crystal  system  theory  remark  rms width of the whole ESR spectrum from In, Ga and H hyperfine coupling [mT]  standard deviation σ of the entire In, Ga and H hyperfine pattern in ESR after removing the nucleus with the largest contribution [mT]  fractional spin participation ratio in a supercell of approximately 170 atoms
non-crystalline InGaZnO4  O vacancy (charge +1; the missing O was bonded to 2 In and 1 Ga; nearest metals In at 1.9 Å, In at 2.0 Å, Ga at 2.6 Å, Ga at 2.7 Å and In at 3.5 Å)  HSE06 on r2SCAN geometries  not checked against measurements; a learned potential made the glass  346.4  174.8  0.045